Calculated properties

- TaCoAl10 in R-3, -1.6% biaxial strain in the (0001) plane: PET-MAD-S 1.6 (machine-learned potential) energy difference ΔE with respect to the unstrained lattice 4.755 meV per atom, average in-plane normal stress (+ tensile, − compressive) -3.324 GPa
- L12 Cu3Ag in Pm-3m, -1% biaxial strain in the (001) plane: r²SCAN V/N 13 Å³/atom
- N5 Si4 Zr1 in R-3m, no. 166: MACE-MPA-0 (machine-learned potential) stiffness matrix element C11 140.2 GPa, stiffness matrix element C12 248.8 GPa, stiffness matrix element C13 20.09 GPa, stiffness matrix element C33 99.74 GPa, stiffness matrix element C44 -2.44 GPa
- C1 N3 Nb2 Ti2 in Cmmm, no. 65, uniaxial strain ε = -2.25% along [001]: TPSS calculated band gap 0.0 eV